Simulation summary

CuIn2AsS2 (I-4m2) by DFT-r2SCAN => crystallographic density Dx 5.080 g/cm³, nearest-neighbor distance averaged over all atoms 2.446 Å, length of lattice vector a 4.102 Å, lattice parameter c 16.79 Å, average bond length from Cu to its 4 closest atoms 2.345 Å
Ti2MgZnGa2 (P-3m1), 2 + 2 superlattice by PET-MAD-S 1.6 (machine-learned potential) => cell volume per atom 16.1 Å³ per atom